| Compound | Space group | Theory | Remark | ΔH_f [eV per atom] |
|---|---|---|---|---|
| MgAu5Al | P4/mmm | HSE | doubtful: it includes the strain energy of another functional's geometry | -0.36 |